Simulation summary

Task: estimate the r²SCAN+rVV10 result for TiMo<sub>2</sub>CN<sub>2</sub> in P3m1.
Answer: atomic volume 10.0 Å³ per atom

Task: estimate the DFT (r2SCAN) result for SrPdZn<sub>2</sub>In in Imm2.
Answer: mean density of states in a window of roughly ±0.2 eV centred on E<sub>F</sub> 0.508 states/eV per atom, unscreened plasma energy averaged over polarisation directions 5.556 eV and ρ<sub>0λ</sub> averaged over transport directions 12.22 10⁻¹⁶ Ω m²

Q: What does DFT (LDA) give for TiNbMoZn in P4mm (remark: without LO-TO splitting)?
A: The highest-frequency Γ mode without LO–TO splitting is 281 cm^-1.

Q: What does DFT-PBEsol give for Zn<sub>6</sub>SeTe<sub>5</sub> in R3?
A: The lowest zone-center optical phonon frequency (negative if imaginary) is 41.02 cm^-1.